Relaxed structures from a DFT study of CHOH adsorbed on Mo(321) precovered with 2.7 CH2CHCH2 per nm²

They can include metastable forms and reference structures, such as a clean host or a free molecule. Learned potentials proposed many of the starting structures, and made any amorphous part.

A slab (C10H17Mo66O), relaxed in rev-vdW-DF2 with the first 30 atoms held:
94
Lattice="9.9571 0 0 -1.9914 11.1768 0 0 0 25" pbc="T T F"
Mo 0 0 6
Mo 7.966 1.863 6
Mo 5.974 3.726 6
Mo 3.983 5.588 6
Mo 1.991 7.451 6
Mo 0 9.314 6
Mo 2.987 0.532 6.841
Mo 0.996 2.395 6.841
Mo 8.961 4.258 6.841
Mo 6.97 6.121 6.841
Mo 4.978 7.983 6.841
Mo 2.987 9.846 6.841
Mo 5.974 1.065 7.683
Mo 3.983 2.927 7.683
Mo 1.991 4.79 7.683
Mo 0 6.653 7.683
Mo 7.966 8.516 7.683
Mo 5.974 10.379 7.683
Mo 8.961 1.597 8.525
Mo 6.97 3.46 8.525
Mo 4.978 5.322 8.525
Mo 2.987 7.185 8.525
Mo 0.996 9.048 8.525
Mo -0.996 10.911 8.525
Mo 3.983 0.266 9.366
Mo 1.991 2.129 9.366
Mo 0 3.992 9.366
Mo 7.966 5.854 9.366
Mo 5.974 7.717 9.366
Mo 3.983 9.58 9.366
Mo 6.985 0.81 10.207
Mo 4.995 2.671 10.218
Mo 2.992 4.534 10.227
Mo 1.015 6.387 10.211
Mo -0.969 8.257 10.214
Mo 6.995 10.12 10.21
Mo 0.037 1.323 11.036
Mo 6.002 5.047 11.021
Mo 8.007 3.174 11.067
Mo 4.018 6.894 11.08
Mo 2.026 8.758 11.054
Mo 0.04 10.623 11.072
Mo 4.976 0.008 11.88
Mo 2.989 1.86 11.889
Mo 0.989 3.736 11.927
Mo -0.99 5.607 11.877
Mo 6.967 7.461 11.892
Mo 4.982 9.326 11.873
Mo 7.999 0.514 12.742
Mo 5.987 2.373 12.743
Mo 7.982 9.851 12.736
Mo 4.033 4.214 12.751
Mo 1.992 6.127 12.836
Mo 0.015 7.963 12.779
Mo 1.029 1.068 13.511
Mo 8.991 2.884 13.481
Mo 6.971 4.79 13.48
Mo 5.035 6.648 13.465
Mo 3.051 8.555 13.514
Mo 1.034 10.371 13.48
Mo 3.913 1.591 14.339
Mo 2.027 3.576 14.335
Mo 7.95 7.297 14.287
Mo 5.912 9.079 14.32
Mo 3.995 10.995 14.289
Mo -0.21 5.286 14.374
C 1.767 5.716 15.066
H 2.723 5.085 15.306
C 8.129 3.947 15.445
C 2.237 0.231 15.471
H 1.128 0.514 15.549
H 6.998 4.167 15.474
C 4.365 7.757 15.485
H 3.264 8.044 15.555
H 8.246 2.858 15.669
H 4.451 6.675 15.741
H 0.322 10.322 15.715
H 1.171 7.315 15.935
C 2.855 2.503 16.235
C 8.592 6.229 16.243
H 7.472 6.415 16.211
O 1.755 6.568 16.192
C 4.882 10.049 16.216
C 3.097 1.076 16.306
H 1.741 2.748 16.266
C 8.903 4.817 16.331
C 5.19 8.629 16.318
H 3.763 10.237 16.295
H 3.411 3.134 16.936
H 5.434 10.73 16.874
H -0.876 6.888 16.971
H 3.725 0.631 17.082
H -0.413 4.408 17.116
H 5.843 8.221 17.093

A slab (C10H17Mo66O), relaxed in rev-vdW-DF2 with the first 30 atoms held:
94
Lattice="9.9571 0 0 -1.9914 11.1768 0 0 0 25" pbc="T T F"
Mo 0 0 6
Mo 7.966 1.863 6
Mo 5.974 3.726 6
Mo 3.983 5.588 6
Mo 1.991 7.451 6
Mo 0 9.314 6
Mo 2.987 0.532 6.841
Mo 0.996 2.395 6.841
Mo 8.961 4.258 6.841
Mo 6.97 6.121 6.841
Mo 4.978 7.983 6.841
Mo 2.987 9.846 6.841
Mo 5.974 1.065 7.683
Mo 3.983 2.927 7.683
Mo 1.991 4.79 7.683
Mo 0 6.653 7.683
Mo 7.966 8.516 7.683
Mo 5.974 10.379 7.683
Mo 8.961 1.597 8.525
Mo 6.97 3.46 8.525
Mo 4.978 5.322 8.525
Mo 2.987 7.185 8.525
Mo 0.996 9.048 8.525
Mo -0.996 10.911 8.525
Mo 3.983 0.266 9.366
Mo 1.991 2.129 9.366
Mo 0 3.992 9.366
Mo 7.966 5.854 9.366
Mo 5.974 7.717 9.366
Mo 3.983 9.58 9.366
Mo 6.984 0.815 10.219
Mo 5.002 2.666 10.227
Mo 3.002 4.525 10.207
Mo 1.012 6.387 10.19
Mo -0.973 8.261 10.204
Mo 6.983 10.119 10.216
Mo 0.033 1.325 11.039
Mo 6.006 5.041 11.036
Mo 8.012 3.174 11.086
Mo 4.025 6.89 11.069
Mo 2.04 8.758 11.069
Mo 0.031 10.63 11.06
Mo 4.976 -0.001 11.882
Mo 2.987 1.868 11.894
Mo 1.008 3.742 11.933
Mo -0.983 5.596 11.861
Mo 6.962 7.458 11.884
Mo 4.98 9.317 11.878
Mo 2.015 6.12 12.739
Mo -0.013 7.98 12.718
Mo 7.95 9.851 12.739
Mo 7.989 0.514 12.754
Mo 5.996 2.363 12.778
Mo 4.057 4.223 12.765
Mo 1.024 1.071 13.51
Mo 9.017 2.911 13.493
Mo 7.013 4.812 13.5
Mo 5.084 6.681 13.499
Mo 2.94 8.497 13.513
Mo 0.997 10.356 13.463
Mo 3.895 1.589 14.328
Mo 2.095 3.582 14.346
Mo -0.091 5.378 14.348
Mo 8.01 7.308 14.272
Mo 5.911 9.039 14.34
Mo 3.958 10.892 14.279
C 1.81 6.363 14.885
H 3.571 5.438 15.321
C 2.226 0.202 15.468
C 8.284 4.045 15.459
H 7.16 4.283 15.538
H 1.122 0.501 15.551
H 1.619 7.214 15.572
H 8.399 2.956 15.693
O 2.631 5.364 15.651
H 0.302 10.29 15.699
C 4.875 7.585 15.946
H 3.777 7.63 16.007
C 8.8 6.33 16.216
C 4.949 10.067 16.227
C 3.1 1.032 16.299
C 2.87 2.461 16.251
H 1.766 2.72 16.292
C -0.85 4.911 16.32
H 7.684 6.526 16.276
H 5.281 6.629 16.302
H 3.828 10.075 16.362
C 5.545 8.761 16.467
H 5.429 10.917 16.728
H 3.441 3.093 16.941
H -0.604 7.01 16.878
H 3.749 0.572 17.049
H -0.226 4.498 17.117
H 6.427 8.668 17.105

A slab (C10H17Mo66O), relaxed in rev-vdW-DF2 with the first 30 atoms held:
94
Lattice="9.9571 0 0 -1.9914 11.1768 0 0 0 25" pbc="T T F"
Mo 0 0 6
Mo 7.966 1.863 6
Mo 5.974 3.726 6
Mo 3.983 5.588 6
Mo 1.991 7.451 6
Mo 0 9.314 6
Mo 2.987 0.532 6.841
Mo 0.996 2.395 6.841
Mo 8.961 4.258 6.841
Mo 6.97 6.121 6.841
Mo 4.978 7.983 6.841
Mo 2.987 9.846 6.841
Mo 5.974 1.065 7.683
Mo 3.983 2.927 7.683
Mo 1.991 4.79 7.683
Mo 0 6.653 7.683
Mo 7.966 8.516 7.683
Mo 5.974 10.379 7.683
Mo 8.961 1.597 8.525
Mo 6.97 3.46 8.525
Mo 4.978 5.322 8.525
Mo 2.987 7.185 8.525
Mo 0.996 9.048 8.525
Mo -0.996 10.911 8.525
Mo 3.983 0.266 9.366
Mo 1.991 2.129 9.366
Mo 0 3.992 9.366
Mo 7.966 5.854 9.366
Mo 5.974 7.717 9.366
Mo 3.983 9.58 9.366
Mo 6.979 0.803 10.213
Mo 4.994 2.661 10.197
Mo 3.01 4.535 10.207
Mo 1.014 6.395 10.212
Mo -0.98 8.264 10.213
Mo 6.994 10.115 10.225
Mo 0.026 1.317 11.027
Mo 2.031 8.776 11.038
Mo 8 3.175 11.082
Mo 6.015 5.032 11.056
Mo 4.021 6.902 11.063
Mo 0.047 10.625 11.081
Mo 4.985 0.018 11.941
Mo 2.994 1.872 11.861
Mo 0.987 3.734 11.885
Mo -0.996 5.597 11.882
Mo 6.97 7.445 11.887
Mo 4.982 9.316 11.893
Mo 3.98 4.255 12.73
Mo 2.003 6.131 12.736
Mo 0.042 7.968 12.747
Mo 8.014 0.495 12.759
Mo 5.986 2.397 12.778
Mo 7.986 9.819 12.763
Mo 1.01 1.078 13.484
Mo 9.031 2.936 13.474
Mo 5.006 6.624 13.468
Mo 3.031 8.529 13.512
Mo 1.049 10.35 13.492
Mo 6.965 4.766 13.574
Mo 3.827 1.633 14.35
Mo 1.978 3.591 14.273
Mo -0.048 5.346 14.316
Mo 7.975 7.235 14.279
Mo 5.898 9.037 14.336
Mo 4.103 11.031 14.353
C 5.677 2.602 14.919
C 2.254 0.295 15.442
H 1.125 0.513 15.511
C 4.242 7.651 15.468
H 5.495 3.464 15.589
C 8.416 4.025 15.588
H 3.137 7.944 15.551
O 6.527 1.616 15.716
H 7.332 4.335 15.675
H 4.312 6.559 15.69
H 0.388 10.383 15.674
H 8.503 2.951 15.846
C 2.728 2.585 16.204
H 1.604 2.763 16.235
C -1.023 6.346 16.211
C 3.054 1.17 16.319
C -0.689 4.935 16.349
H 7.815 6.527 16.319
C 5.117 8.476 16.304
C 4.876 9.906 16.257
H 3.769 10.148 16.309
H 6.105 1.532 16.597
H -0.456 7.061 16.818
H 3.252 3.277 16.878
H 5.459 10.536 16.94
H 0.016 4.569 17.099
H 5.758 8.015 17.061
H 3.625 0.757 17.156

A slab (C10H17Mo66O), relaxed in rev-vdW-DF2 with the first 30 atoms held:
94
Lattice="9.9571 0 0 -1.9914 11.1768 0 0 0 25" pbc="T T F"
Mo 0 0 6
Mo 7.966 1.863 6
Mo 5.974 3.726 6
Mo 3.983 5.588 6
Mo 1.991 7.451 6
Mo 0 9.314 6
Mo 2.987 0.532 6.841
Mo 0.996 2.395 6.841
Mo 8.961 4.258 6.841
Mo 6.97 6.121 6.841
Mo 4.978 7.983 6.841
Mo 2.987 9.846 6.841
Mo 5.974 1.065 7.683
Mo 3.983 2.927 7.683
Mo 1.991 4.79 7.683
Mo 0 6.653 7.683
Mo 7.966 8.516 7.683
Mo 5.974 10.379 7.683
Mo 8.961 1.597 8.525
Mo 6.97 3.46 8.525
Mo 4.978 5.322 8.525
Mo 2.987 7.185 8.525
Mo 0.996 9.048 8.525
Mo -0.996 10.911 8.525
Mo 3.983 0.266 9.366
Mo 1.991 2.129 9.366
Mo 0 3.992 9.366
Mo 7.966 5.854 9.366
Mo 5.974 7.717 9.366
Mo 3.983 9.58 9.366
Mo 6.979 0.804 10.214
Mo 4.994 2.661 10.196
Mo 3.01 4.535 10.208
Mo 1.015 6.395 10.212
Mo -0.98 8.263 10.213
Mo 6.994 10.115 10.225
Mo 0.027 1.317 11.027
Mo 2.031 8.776 11.038
Mo 8 3.174 11.082
Mo 6.016 5.032 11.056
Mo 4.022 6.902 11.064
Mo 0.047 10.625 11.081
Mo 4.985 0.018 11.941
Mo 2.994 1.872 11.861
Mo 0.987 3.734 11.884
Mo -0.996 5.597 11.882
Mo 6.97 7.446 11.887
Mo 4.982 9.316 11.893
Mo 3.981 4.255 12.73
Mo 2.003 6.132 12.736
Mo 0.042 7.968 12.747
Mo 8.014 0.495 12.759
Mo 5.986 2.398 12.779
Mo 7.986 9.818 12.763
Mo 1.01 1.077 13.484
Mo 9.032 2.936 13.474
Mo 5.007 6.624 13.469
Mo 3.032 8.529 13.512
Mo 1.048 10.351 13.492
Mo 6.967 4.766 13.573
Mo 1.98 3.591 14.273
Mo -0.048 5.347 14.316
Mo 7.975 7.234 14.28
Mo 5.898 9.038 14.336
Mo 3.827 1.632 14.35
Mo 4.104 11.031 14.353
C 5.677 2.599 14.921
C 2.253 0.295 15.443
H 1.124 0.514 15.511
C 4.241 7.652 15.467
H 5.496 3.462 15.591
C 8.42 4.023 15.588
H 3.136 7.948 15.55
O 6.527 1.613 15.716
H 7.335 4.33 15.676
H 4.308 6.561 15.69
H 0.386 10.383 15.675
H 8.511 2.949 15.848
C 2.728 2.584 16.204
H 1.604 2.763 16.235
C -1.023 6.346 16.212
C 3.053 1.169 16.32
C -0.686 4.935 16.35
H 7.815 6.525 16.319
C 5.116 8.476 16.304
C 4.876 9.906 16.258
H 3.769 10.15 16.31
H 6.107 1.532 16.597
H -0.457 7.061 16.819
H 3.252 3.275 16.88
H 5.459 10.536 16.941
H 0.02 4.57 17.099
H 5.756 8.014 17.061
H 3.623 0.756 17.157

A slab (C10H17Mo66O), relaxed in rev-vdW-DF2 with the first 30 atoms held:
94
Lattice="9.9571 0 0 -1.9914 11.1768 0 0 0 25" pbc="T T F"
Mo 0 0 6
Mo 7.966 1.863 6
Mo 5.974 3.726 6
Mo 3.983 5.588 6
Mo 1.991 7.451 6
Mo 0 9.314 6
Mo 2.987 0.532 6.841
Mo 0.996 2.395 6.841
Mo 8.961 4.258 6.841
Mo 6.97 6.121 6.841
Mo 4.978 7.983 6.841
Mo 2.987 9.846 6.841
Mo 5.974 1.065 7.683
Mo 3.983 2.927 7.683
Mo 1.991 4.79 7.683
Mo 0 6.653 7.683
Mo 7.966 8.516 7.683
Mo 5.974 10.379 7.683
Mo 8.961 1.597 8.525
Mo 6.97 3.46 8.525
Mo 4.978 5.322 8.525
Mo 2.987 7.185 8.525
Mo 0.996 9.048 8.525
Mo -0.996 10.911 8.525
Mo 3.983 0.266 9.366
Mo 1.991 2.129 9.366
Mo 0 3.992 9.366
Mo 7.966 5.854 9.366
Mo 5.974 7.717 9.366
Mo 3.983 9.58 9.366
Mo 6.986 0.798 10.209
Mo 4.991 2.667 10.206
Mo 3.005 4.536 10.216
Mo 1.007 6.401 10.221
Mo -0.976 8.251 10.223
Mo 6.984 10.106 10.22
Mo 7.993 3.18 11.022
Mo 0.026 1.304 11.058
Mo 6.008 5.029 11.066
Mo 4.014 6.929 11.06
Mo 2.036 8.756 11.069
Mo 0.033 10.626 11.058
Mo 2.98 11.172 11.849
Mo 2.974 1.881 11.861
Mo 0.99 3.722 11.882
Mo 8.956 5.593 11.903
Mo 6.981 7.458 11.893
Mo 4.986 9.332 11.921
Mo 7.967 0.522 12.728
Mo 5.965 2.345 12.748
Mo 3.985 4.224 12.744
Mo 2.073 6.066 12.754
Mo 0.019 7.994 12.817
Mo 7.974 9.808 12.79
Mo 0.992 1.059 13.466
Mo 8.956 2.911 13.504
Mo 7.007 4.709 13.457
Mo 5.048 6.68 13.486
Mo 1.007 10.48 13.454
Mo 3.011 8.598 13.586
Mo 3.976 1.569 14.272
Mo 1.888 3.421 14.312
Mo 0.045 5.442 14.295
Mo 7.781 7.149 14.365
Mo 5.978 9.159 14.372
Mo 3.975 10.896 14.391
C 1.428 7.154 14.49
H 0.321 7.465 14.836
C 6.203 5.73 15.409
C 0.224 2.103 15.474
H 9.078 2.425 15.541
H 5.079 5.996 15.464
H 6.289 4.625 15.587
O 2.279 7.678 15.573
H 0.279 1.023 15.738
H 2.94 6.967 15.735
H 7.801 0.649 16.237
C 5.068 0.954 16.243
C 0.888 4.381 16.205
C 1.092 2.948 16.298
H -0.213 4.672 16.261
C 7.027 6.535 16.302
C 6.735 7.957 16.289
H 5.624 8.136 16.325
C 5.264 10.878 16.306
H 5.554 1.93 16.418
H 4.027 0.916 16.624
C 3.849 10.951 16.582
H 1.489 5.003 16.878
H 5.828 10.12 16.85
H 7.273 8.575 17.017
H 3.334 10.085 17.007
H 1.722 2.5 17.071
H 7.663 6.067 17.057
